First-principles data

Compound  Symmetry  Theory  Formation energy per atom [eV per atom]
RhAgCu4  Cm, no. 8  PET-OMat-S (machine-learned potential)  0.09